DFT results

At the r²SCAN level, polar orthorhombic (Pca21) HfO2 with Y on 6.25% of the cation sites and Nb on 6.25% of the cation sites ((001) film at +2% biaxial strain, one quasi-random Hf28Y2Nb2O64 cell) (remark: not checked against measurements) shows an a of 5.363 Å, a b lattice parameter of 5.143 Å and a cell length c of 5.021 Å.
According to r²SCAN, Sc-doped zinc-blende GaN (20.8% of cations replaced) (cell and ions relaxed to zero stress, single Ga₃₈Sc₁₀N₄₈ SQS cell) has an a of 4.577 Å.